First-principles data

1. the reaction COH* → CO* + H* on Mo(111): optB88-vdW//rev-vdW-DF2 (remark: not checked against measurements) reaction energy (each species adsorbed separately) -0.97 eV
2. the reaction CH2CC* → CHCC* + H* on Al-terminated θ-CuAl2(001): RPBE//rev-vdW-DF2 (remark: not checked against measurements; the surface itself rearranges) reaction energy (each species adsorbed separately) 0.56 eV
3. α-cristobalite SiO2(101) at a single-silanol coverage of 4.9 groups/nm², etch step (*O)3Zr(OH) + HF(g) + H2O(g) → (*O)3ZrF + H2O(g) + H2O(g) (HF replacing OH, with H2O as the proton's relay; Zr in place of the reacting Si atom), lateral cell size: 1.63 nm²: HSE06-D3(BJ)//r2SCAN+rVV10 with a CCSD(T) cluster correction (remark: not checked against measurements) reaction energy (from the separated reactants to the separated products) -0.49 eV, reaction energy (from the separated reactants to the adsorbed products, before desorption) -1.52 eV, desorption energy of both gaseous products 1.03 eV
4. reaction cyclo[CH(Si)CHCHCHCH]* → (Cp)* + Si* on Co/Si-terminated CoSi(100): rev-vdW-DF2 (remark: not checked against measurements) reaction energy (each species adsorbed separately) 0.05 eV